At the DFT (r2SCAN) level, anatase TiO2 shows an electron effective mass of 0.63 electron masses. When it is measured, the electron mass is 1 m_e (anatase, smallest effective mass, slightly oxygen-deficient).